Within r²SCAN+rVV10, CHF3 adsorbed on bare bixbyite Y2O3(111) (coverage 0.52 per nm², intact) is found to have a Bader net charge on the adsorbed molecule or its fragments of -0.04 e and a vacuum energy level shift on adsorption of -0.06 eV.
An O atom (bonded to 4 Zn; 3.16 Å from the defect) at an O vacancy holding two H (charge +2; as one H on metal and a hydroxyl; the missing O was bonded to 4 Zn; nearest metals Zn at 1.9 Å, Zn at 2.0 Å, Zn at 2.4 Å, Zn at 2.7 Å and Zn at 3.5 Å) in amorphous Ga-Zn-O with Ga:Zn = 1:5 was studied in HSE06 on r²SCAN geometries (remark: such values missed their lab check; a learned potential made the glass), where its ¹⁷O NMR quadrupolar coupling parameter C_Q equals 2.06 MHz.
An O atom (bonded to 4 Zn; 2.90 Å from the defect) at an O vacancy holding one H (charge +1; as H on metal; the missing O was bonded to 1 Ga and 3 Zn; nearest metals Ga at 1.8 Å, Zn at 2.3 Å, Zn at 2.4 Å, Zn at 2.5 Å and Zn at 3.6 Å) in amorphous Ga-Zn-O with Ga:Zn = 1:2 was studied in HSE06 on r²SCAN geometries (remark: such values missed their lab check; a learned potential made the glass), where its ¹⁷O NMR quadrupolar coupling parameter C_Q equals -1.62 MHz.
Within PBE0-D4//rev-vdW-DF2, gaseous Hf2(thd)2(OiPr)6 in the saturated vapor over solid Hf2(thd)2(OiPr)6 (molecular crystal, P-1, 1 formula unit per primitive cell, disordered crystal approximated by an ordered cell) (remark: the same calculation in rev-vdW-DF2 missed its lab check on differences between like compounds; melting and decomposition are ignored; this method overstates metal-organics' vapor pressures, on average over tenfold; a very soft mode may overstate the entropy and pressure) is found to have a mole fraction at T(P_vap = 1 Torr) of 0.92.
Within RPBE//r²SCAN+rVV10, the etch step (*O)SiF3 + ClF3(g) → *OClF2 + SiF4(g) (ClF3 breaking the last Si-O back bond; once the site has reacted with 1 HF) on (0001) face of alpha-quartz SiO2 bearing 9.7 geminal silanols per square nanometer (in-plane cell area of 1.44 nm²) (remark: not checked against measurements) is found to have a binding energy of the reactant to the surface (negative if bound) of -0.08 eV, an overall reaction energy (isolated reactants to isolated products) of -0.05 eV, a rxn energy (sep. reactants → sep. products, best site found) of -0.38 eV and an energy of the adsorbed products relative to the separated reactants of 0.02 eV.
Within HSE06 (partly with r²SCAN force constants) + T-matrix and Boltzmann transport, H_i in zinc-blende ZnSe (+1 charge state, 1 × 10²⁰ defects per cm³, excluding phonon scattering by free carriers) (remark: the same calculation in r2SCAN missed its lab check on dopants that give free carriers; the defect's scattering is probably a little low; rough, as an atom is too loosely held to be harmonic) is found to have a drop in κ_lat at room temperature of 44 % and an extra thermal resistivity at room temperature of 44 m K/kW.
dissociation of adsorbed HCl into Cl and H on the mixed Al/Ir-terminated (110) surface of IrAl at a precoverage of 7.8 Cl per nm² (A = 1.02 nm²) was studied in optB88-vdW//rev-vdW-DF2 (remark: the same calculation in rev-vdW-DF2 missed its lab check on clean surfaces' barriers; the layer rearranges into a higher form than its reference, and a lower one may exist; the barrier may be too high, as the path starts above the reactants' lowest state), where its E_a of the reverse step, with the products adsorbed apart as the reference equals 0.82 eV.
Within r²SCAN+rVV10, the reaction Ga(CH3)3(g) → Ga(CH3)2* + CH3* (dissociative adsorption; Ga(CH3)2 goes to the As atom and CH3 to the Ga atom) at two bonded surface atoms (bare Ga and bare As) on clean GaAs(110) surface under +3.0% in-plane strain (surface supercell of 1.44 nm²) (remark: this method missed its lab check on barriers; no saddle was found; the barrier from the intact adsorbed state is unknown) is found to have an E_a (relative to the path's starting point) of 0.00 eV.
wurtzite-type GaN with beryllium substituted on 25% and tin on 25% of the cation sites (zero pressure, single Ga24Be12Sn12N48 SQS realization, uniform (no nucleation or domain walls) switching through the layered hexagonal structure) was studied in DFT (LDA) (remark: not checked against measurements), where its polarization reversal barrier equals 356.6 meV per formula unit, its energy of the switched state relative to the initial state, with the dopant sites unchanged equals 12.2 meV per formula unit and its P_s along c (ΔP/2) equals 135.2 μC/cm².
O on Te's site in ZnTe (F-43m) (neutral, O relaxed off the site) was studied in r²SCAN + T-matrix and Boltzmann transport (remark: this method missed its lab check), where its κ_L at room temperature with 1 × 10¹⁷ defects/cm³ equals 18.0 W m-1 K-1, its κ_ph (T = 300 K, n_def = 1 × 10¹⁸ cm⁻³) equals 17.7 W m-1 K-1, its κ_ph (T = 300 K, n_def = 1 × 10¹⁹ cm⁻³) equals 15.0 W m-1 K-1, its lattice thermal conductivity κ_L (300 K, 1e20 defects/cm³) equals 8.04 W m-1 K-1 and its 300 K lattice thermal conductivity at a defect density of 1E21 cm-3 equals 2.76 W m-1 K-1.
Fe_i in germanium-I (at the measured lattice, charge +1, spin 3/2, about C3v symmetry, nucleus: Ge with 4 Ge at 2.44 to 2.49 Å and 1 Fe at 2.92 Å, 2.92 Å from the atom with the most spin, mean of 3 alike) was studied in r²SCAN on HSE06 geometries (remark: the isotropic part lacks core polarization), where its ⁷³Ge isotropic HF parameter a equals -3.18 MHz and its ⁷³Ge anisotropic hf coupling A_aniso (A∥ = A_iso + 2A_aniso) equals 0.24 MHz.
Within DFT (r2SCAN), a-La2O3/a-HfO2 interface with a nearby oxygen vacancy (0.5 Å into the amorphous HfO2 from interface 1, total charge 0, reaction: the O vacancy + H2 → 2 H on its cations) (remark: one path at one site in one model; may include a change elsewhere in the stack; a lower spin state wasn't relaxed; not checked against measurements) is found to have an E_a,rev of 3.41 eV.
The band of the antisymmetric deformation of CH3 bonded to C (mixed with the C-O stretch of O bonded to C and Ir; 9 modes per cell) at the reacting site after the step Si-H* + Ir(acac)3 → Si-Ir(acac)2* + Hacac on Si(100)-(2×1), with one H on each dimer atom (1.2 nm² cell) was studied in r²SCAN+rVV10 (remark: the product may have lower forms), where its harmonic band position averaged over modes with intensities as weights equals 1457 cm^-1 and its harmonic vibrational frequency upon H-to-D isotopic substitution equals 1046 cm^-1.
Within DFT (r2SCAN), O_i near the a-Al2O3/a-In3GaZn2O8 interface (In3GaZn2O8 (amorphous), 2.8 Å in from interface 1, first coordination shell 1 In + 1 O + 1 Zn at defect charge +2 vs. 1 Al + 2 In + 1 Zn at -2) (remark: one site in one model; the glass itself may hold the carrier; not converged with the cell's size; its depth differs with its charge; the same calculation in HSE06 missed its lab check) is found to have a (0/-2) charge transition level above the a-In3GaZn2O8 VBM of 0.60 eV.
An In atom (bonded to 5 O; to 6 O without the defect; 2.61 Å from the defect) at an O vacancy (charge 0; the missing O was bonded to 2 In and 2 Zn; nearest metals In at 1.7 Å, Zn at 2.1 Å, Zn at 2.4 Å, In at 2.6 Å and Zn at 3.2 Å) in amorphous In-Zn oxide (In:Zn = 1:2) was studied in DFT (r2SCAN) (remark: such values missed their lab check, which had only other elements; a learned potential made the glass; it may ionize in a larger cell), where its ¹¹⁵In NQCC (C_Q) equals 280 MHz and its electric-field-gradient (EFG) asymmetry η equals 0.24.
An ordered monolayer of the amine C10H6F17N (R-NH2 → RNH2*, R = 1H,1H,2H,2H-perfluorodecyl) on bare WC(0001), ending in W was studied in optB88-vdW on rev-vdW-DF2 geometries (remark: not checked against measurements; a small difference, which magnifies errors), where its reaction energy per additional molecule as coverage goes from 2.28 to 2.73 nm⁻² (negative if favourable) equals -2.4 eV and its reaction energy per additional molecule as coverage goes from 2.73 to 3.42 nm⁻² (negative if favourable) equals -2.7 eV.
the conversion of H2O2 and Ge(OH)2(GeH3)(OGeH3) to Ge(OH)2(OOH)(GeH3) and GeH3(OH) in an aqueous medium (pure water as a continuum only, non-dissociated solutes at 1 mol/L) was studied in r²SCAN-D4/SMD//B3LYP-D4 (remark: checked against only a few measurements), where its Δ_rG(25 °C) equals 6.0 kJ mol⁻¹.
Within DFT (r2SCAN), a H_i-O_i pair in 4H-silicon carbide (spin-polarized, total moment 1 μB at charge state 0 and 0 μB at charge state -1, not the lowest-energy structure but a metastable one at charge state 0) (remark: one charge is never the lowest (negative U)) is found to have a configuration coordinate displacement ΔQ for the 0/-1 transition of 0.74 amu^½ Å and a largest shift in atomic position between the relaxed 0 and -1 charge states of 0.21 Å.
Within LC-ωPBE-D3(BJ)/SMD//B3LYP-D4, Si–Si bond scission by OH⁻ in water for the silicon model cluster SiH2(SiH3)–SiH3 (1 M etchant, 2 more waters treated explicitly, associative channel) (remark: this method missed its lab check) is found to have a product-complex free energy at 25 °C, referenced to the free reactants of -62.8 kJ mol⁻¹.
CHCHCHC on Al/Cu-terminated η2-CuAl(001) (axis setting b < c < a) was studied in optB88-vdW//rev-vdW-DF2 (remark: the same calculation in rev-vdW-DF2 missed its lab check), where its formation energy (reference species: CH4(g), H2(g)) equals 5.02 eV.
An N atom (bonded to 2 Al at 1.83 to 1.99 Å and 2 Ga at 1.90 to 1.91 Å; 4.6 Å from the defect's centre; 1.3 Å into the Al0.25Ga0.75N from the interface at the N face (000-1) of Al0.25Ga0.75N) at an N vacancy (charge +1; 5.8 Å into the Al0.25Ga0.75N from the interface at the N face (000-1) of Al0.25Ga0.75N) in a stack of Si3N4/Al0.25Ga0.75N stack with interfaces on the polar Al0.25Ga0.75N faces was studied in HSE06 ΔSCF (remark: atoms' shifts narrowly missed their lab check; one small model of the interface), where its ΔBE(N 1s) vs. the interior average of defect-free Al0.25Ga0.75N equals 0.05 eV.
Within hybrid DFT (HSE06), an O vacancy in amorphous In-Zn oxide (In:Zn = 5:1) (mean over sites) (remark: a learned potential made the glass; not checked against measurements; the RPA puts such levels lower in energy; some of its traps are shallow in r2SCAN, and may ionise in a larger cell; leaves out sites that trap nothing; at some sites another trap is over 1 eV lower) is found to have a charge-state transition level (0/+2) under the CBM of -0.65 eV.
An O atom (neighbours Ga at 1.84 Å (which has 4 O), Zn at 2.01 Å (3 O), Zn at 2.07 Å (4 O), In at 2.23 Å (6 O); 2.29 Å from the defect) at an O vacancy (charge +2; the missing O was bonded to 1 Ga and 2 Zn; nearest metals Zn at 2.0 Å, Ga at 2.4 Å, Zn at 2.7 Å, Zn at 2.8 Å and Ga at 3.3 Å) in amorphous oxide with a metal composition of In:Ga:Zn = 2:1:3 was studied in LAK ΔSCF on r²SCAN geometries (remark: not checked against measurements; a learned potential made the glass; includes a lasting rearrangement of the glass; without the cell's charged background, about 0.2 eV higher per unit of positive charge), where its O 1s core-level shift (CLS) from the mean O binding energy in the pristine film equals 0.47 eV.
The etch step SF4(g) → 2 F (each on 1 In) + SF2 (on 1 P) (SF4 breaking its S-F bond) on unpassivated InP(110) surface (cell area 1.47 nm²) was studied in r²SCAN+rVV10 (remark: not checked against measurements; the saddle may be that of another motion), where its activation barrier from the start of the path equals 0.09 eV, its energy of the transition state relative to the isolated reactants equals -0.78 eV and its reverse reaction barrier equals 0.82 eV.
Within r²SCAN on HSE06 geometries, a Si_Hf-W_Hf pair in monoclinic hafnia (P2_1/c, no. 14) (charge +1, spin 1/2, about C1 symmetry, nucleus: Hf with 7 O at 2.06 to 2.28 Å, 3.43 Å from the atom with the most spin) is found to have a Voronoi spin population of the atom of 0.007 electrons.
an O vacancy with 2 N in place of 2 O beside it near the interface of amorphous Al2O3 on β-Ga2O3(-201) (site 1.1 Å deep in the β-Ga2O3 layer from interface 1) was studied in hybrid DFT (HSE06) (remark: one site in one model), where its net magnetic moment (spin only) in charge state -2 equals 0.00 μ_B.
Within DFT (r2SCAN), an Al_Sc-N_O pair in cubic scandia (charge 0, C1 symmetry, atom: the defect's Al, with 5 O and 1 N as neighbours) is found to have a highest single-atom vibrational wavenumber with all other atoms frozen of 431 cm^-1, a single-atom vibrational frequency along the axis of intermediate stiffness with all other atoms frozen of 347 cm^-1 and a lowest principal Einstein frequency of the atom with the rest of the lattice held fixed of 309 cm^-1.
gaseous Mo(vtms)(CO)5 (name: pentacarbonyl(vinyltrimethylsilane)molybdenum) was studied in binary-encounter-Bethe (BEB) theory on G0W0 levels//ωB97X-D3(BJ) (remark: not checked against measurements), where its total cross section for ionization by electron impact at 50 eV equals 36.8 Å², its total cross section for ionization by electron impact at 70 eV equals 39.4 Å², its total cross section for ionization by electron impact at 100 eV equals 38.7 Å², its total cross section for ionization by electron impact at 200 eV equals 31.4 Å², its total cross section for ionization by electron impact at 500 eV equals 18.7 Å² and its total cross section for ionization by electron impact at 1000 eV equals 11.4 Å².
Within transition-state theory with Eckart tunneling on PBE0-D3(BJ)//ωB97X-D3(BJ), the gas-phase reaction Mo(CO)5 + SiH(OSiH3)3 → MoH(Si(OSiH3)3)(CO)5 (second reactant: a molecular model of a hydride; surface modeled: silica) (remark: not checked against measurements; in ωB97M-V at 300 °C it's limited by collisions, so only an upper bound; a lower saddle may exist; part of the path wasn't followed, so the barrier may be higher; overstated, as the saddle lies below the reactants) is found to have a log10 k_HPL at 100 °C (k in cm³/molecule/s) of -9.7, a log10 k_HPL at 200 °C (k in cm³/molecule/s) of -9.6, a log10 k_HPL at 300 °C (k in cm³/molecule/s) of -9.6 and a log10 k_HPL at 400 °C (k in cm³/molecule/s) of -9.9.
A C atom (bonded to O and Co) of intact adsorbed CoCp(CO)2 on bare, unpassivated (10-10) AlN (1.08 nm⁻² coverage) was studied in PBEsol ΔSCF on r²SCAN+rVV10 geometries (remark: not checked against measurements; less sure, as electrons probably drifted into a level that the hole pulls down), where its core-level C 1s binding-energy shift (relative to C bonded to O and Co in gaseous CoCp(CO)2) equals -0.92 eV.
Within RPBE ΔSCF on r²SCAN+rVV10 geometries, a C atom (in C8H20N2Si; bonded to 3 H and C; one of 4 alike) of reacted SiH2(NEt2)2 (split into C8H20N2Si (on O and Ru) and 2 × H (on Ru)) on Ru(0001)-(2×2) with 0.25 ML of O in hcp sites (0.57 nm⁻² coverage) (remark: not checked against measurements; other products may be lower) is found to have a core-level C 1s binding-energy shift (relative to C bonded to 3 H and C in gaseous SiH2(NEt2)2, after adding the adsorbate-free surface's work function) of -0.27 eV.
Within DFT-PBEsol, a freestanding 4-nm-thick (111)-oriented thin film of cobalt (Fm-3m, no. 225) (20 atomic layers thick, [10-1] transport at 300 K, states projected onto atom-centered spheres) (remark: a lower magnetic state may have been missed) is found to have a fraction of the ballistic conductance carried by surface states (more than 75% of their weight within 5 Å of the surface) of 0.0 %.